When C at the O position complexed with an interstitial Cu atom in α-quartz SiO2 [P3221] (charge +2, spin 1/2, about C1 symmetry, nucleus: Cu with 2 O at 1.86 to 1.89 Å and 1 C at 2.11 Å, part of the defect, 2.11 Å from the atom with the most spin) is calculated with PBEsol on HSE06 geometries (remark: transition-metal guests' couplings missed their lab check; may be spin-contaminated; much of the isotropic part may be the PAW potential's error; the orbital term is left out, and may be large), the ⁶³Cu isotropic hyperfine constant is -10.3 MHz.